PdRh (Pmmm, no. 47), 3/3 SL / PBE / computed band gap 0.00 eV
SnMoNi6 (Pmm2, no. 25), 1/1 SL / LDA (VWN) / computed band gap 0.00 eV
NiPtAg2Cu4 (P4/mmm, no. 123), 2/2 SL / PBEsol / computed band gap 0.00 eV
Li2NbBiO6 (R32, no. 155), 2/2 SL / HSE06@PBE / computed band gap 2.49 eV